Calculated properties

- an O vacancy holding one H in amorphous Ga2O3, charge +1, with H bonded to Ga at 1.58 Å, and 2.55 Å from the nearest O: DFT (r2SCAN) (remark: a learned potential made the glass; this method's wavenumbers just missed their lab check) highest harmonic vibrational frequency of H 1804 cm⁻¹, H Bader charge -0.44 e
- an O vacancy holding one H in amorphous In-Ga-Zn oxide (In:Ga:Zn = 1:4:1), charge -1, with H bonded to Ga at 1.56 Å, and 2.56 Å from the nearest O: DFT (r2SCAN) (remark: a learned potential made the glass; this method's wavenumbers just missed their lab check) highest harmonic vibrational frequency of H 1912 cm⁻¹, H Bader charge -0.40 e